First-principles data

r2SCAN gives Mo at the Ta position in Nb2TaW5 [No. 139] (site fraction 1/4) an energy of substitution of 0.07 eV.
MS-B86bl predicts that the (101) surface of MgTaN2 [I41/amd] (3.8 Å film) has a work function of 2.93 eV.
OFR2 gives Si at the Ga position (12-fold site) in Ga5IrU [No. 123] (site fraction 1/20) (remark: doubtful: it includes the strain energy of another functional's geometry) an energy of substitution of 0.04 eV.
HSE06 gives the (010) surface plane of ordered Rb0.5K0.5N2 [No. 12] (4.4 Å thick) (remark: doubtful: it includes the strain energy of another functional's geometry) a surface energy per unit area of 0.23 J/m².
vdW-DF predicts that the (100) surface plane of ordered Ba0.75Sr0.25 [No. 12] (15.3 Å thick) has a calculated Eg of 0.00 eV.
optB88-vdW gives the (0001) surface of Ca3Sn [P63/mmc] (8.3 Å film) a density of states within about 0.2 eV of the Fermi energy of 0.555 states/eV per atom.
r2SCAN predicts that B at the C position (next to 1 Si and 3 Ti) in C5Si3TiW [No. 156] (site fraction 1/20) (remark: doubtful: the cells may differ in a second way, such as a distortion that only some of them made, so their differences needn't come from the stated change) has an energy of substitution of 1.82 eV.
HSE06 gives N at the O position (site 3 of 3) in Ba3KNb4O12 [No. 123] (site fraction 1/24) a density of states within about 0.4 eV of the Fermi energy of 0.178 states/eV per atom.
HISS predicts that C2CuNZr4 [No. 166] has a calculated Eg of 0.00 eV.
optB86b-vdW predicts that Al3Mn [No. 69] has a magnetic moment of 0.44 μB per atom.
PBEsol gives RuCo2Ni [R3m] an E_form of 0.14 eV atom⁻¹.
mBEEF gives a neutral Zn-on-Pt antisite (site 1 of 3) in Sr2Pt4Zn3Al [P-4m2] (40-atom cell, from the pure elements) (remark: doubtful: it includes the strain energy of another functional's geometry) an energy of formation of 1.25 eV.
r2SCAN predicts that a neutral F vacancy in ordered K1.5Na0.5PO3F [No. 164] (42-atom supercell) has a total magnetization of the cell of 1 μB and a highest spin magnetic moment among all atomic sites of 0.104 μB.
PBEsol gives a sheet of VPtSe4 (remark: doubtful: the moment doesn't fit the electron count, so bands are partly filled on this k-mesh) a highest spin magnetic moment among all atomic sites of 0.916 μB.
BEEF-vdW gives kappa-Mo4O3Zr9 an E_form of -1.09 eV atom⁻¹.
r2SCAN gives V4CoRu3 [Im-3m] a density of states within about 0.4 eV of the Fermi energy of 0.923 states/eV per atom, a near-EF spin polarization of 56.72 % and a highest spin magnetic moment among all atomic sites of 1.598 μB.